Calculated properties

crystal, space group, system, functional, result, experiment
C1 Mg1 N3 Y1, "R3m, #160", -, r2SCAN, rigidity modulus 30 GPa; tensile modulus 84 GPa, -
ZnCo2O4, P2/m, -, Boltzmann equation in r2SCAN, "ratio of coherence conductivity κc to total lattice thermal conductivity κL at room temperature (BTE with the r2SCAN functional) 3.14 %; κph anisotropy ratio (max/min, 300 K, r2SCAN-BTE) 4.13; r2SCAN BTE phonon thermal conductivity κph in the direction of poorest heat conduction at room temperature 3.98 W m⁻¹ K⁻¹; average phonon broadening relative to mode frequency at room temperature from the BTE with the r2SCAN functional 1.96 %; average lattice thermal conductivity at room temperature from the Boltzmann transport equation with r2SCAN 10.92 W m⁻¹ K⁻¹", -
zinc-blende GeSi, -, -, "full matrix elements in PBEsol, on HSE06's bands", mobility of electrons from a full-matrix-element calculation 870 cm²/Vs; μp (full-matrix-element calculation) 1400 cm²/Vs, -
B4 Cr1 Nd1, "Pbam, #55", -, PBEsol, mass density 6.52 g cm⁻³; energy above the lowest-energy combination of other phases -1 meV per atom; N(EF) 0.03 per eV per atom, -
Cu1 O3 Ti1, "Ibca, #73", -, r2SCAN+U, mass density 5.03 g cm⁻³; energy above the lowest-energy combination of other phases 61 meV per atom, -
Ag1 Bi5 Te2, "P-3m1, #164", -, r2SCAN+rVV10, magnetization M 0.00 μ_B/atom, -
Pt8Ir2Te3Se17, Pm, temperature: 300, Boltzmann equation in r2SCAN, "average lattice thermal conductivity at room temperature from the Boltzmann transport equation with r2SCAN 19.04 W m⁻¹ K⁻¹; r2SCAN phonon thermal conductivity κph in the direction of poorest heat conduction at room temperature 1.74 W m⁻¹ K⁻¹; κL,max/κL,min (r2SCAN, 300 K) 22.7; mean phonon Γ/ω (r2SCAN, 300 K) 0.3 %; ratio of coherence conductivity κc to total lattice thermal conductivity κL at room temperature (BTE with the r2SCAN functional) 0.91 %", -
Cu1 Li1 O2, "R-3m, #166", -, "r2SCAN+U with the gap of HSE06, with independent particles", film k at 365 nm 2.02; optical constant n of the film at a wavelength of 365 nm 3.99, -
rhombohedral LaAlO3, "R-3c, #167", -, r2SCAN, enthalpy of formation -3.62 eV atom⁻¹, "formation enthalpy = -1801.6 kJ/mol (perovskite, 298 K)"
CsIn5(TeO3)4Br8, P1, -, r2SCAN+rVV10, bulk modulus 26 GPa, -
rock-salt PbSe, -, -, r2SCAN, bulk modulus 52 GPa, "bulk modulus = 54 GPa (cubic, from single-crystal elastic constants)"
Nb2 Sb1 Te6 Ti1, "Fmm2, #42", -, HSE06, computed Eg (direct) 0.99 eV, -
Ir1 Mn2 O6, "P42/mnm, #136", -, r2SCAN+U, volume 10.0 Å³ per atom, -
As4 B2 Be1 Si1, "I-4, #82", -, r2SCAN, enthalpy of formation -0.13 eV atom⁻¹, -
Rb4Re2O9, P1, "gap: G0W0, wavelength: 470, thickness: 500", "r2SCAN with independent particles and G0W0's gap, where absorption reaches 1 per μm", photon energy at which the absorption coefficient reaches 1 μm⁻¹ 5.38 eV, -
RaPb, Cmcm, -, r2SCAN, rigidity modulus 14 GPa; tensile modulus 34 GPa, -
LiSrAlSb2, P2/m, -, r2SCAN, volume 28.0 Å³ per atom, -
As1 O5 Ta1, "P4/n, #85", -, r2SCAN, magnetization M 0.00 μ_B/atom, -
N1 Nb1 Pd2 Zr3, "Fd-3m, #227", -, PBEsol, bulk modulus 187 GPa, -
Ba2 O5 W1, "Pnma, #62", -, r2SCAN, bulk modulus 90 GPa, -
CsInTe2, I4/mcm, -, HSE06, computed band gap 1.93 eV, band gap = 2.16 eV
Mo3 O7 Zn1, "R3, #146", -, "r2SCANh, of the electrons alone, at long wavelengths", refractive index anisotropy (Δn) 0.355; optical refractive index 2.673, -
CdInGaSnP4, I-4, -, HSE06+D3, computed Eg (direct) 1.62 eV; computed band gap including spin-orbit coupling 1.60 eV; mass density 4.83 g cm⁻³; energy above the lowest-energy combination of other phases 8 meV per atom, -
Al1 C1 La3 O4, "P4/nmm, #129", -, r2SCAN, mass density 5.62 g cm⁻³; energy above the lowest-energy combination of other phases 145 meV per atom; atomisation energy per atom 6.49 eV atom⁻¹, -